Crystal, Space group, Case, Theory, Volume per atom [Å3/atom]
In5GaP4Sb2, C222, +1% uniaxial strain along [010], r²SCAN, 27.7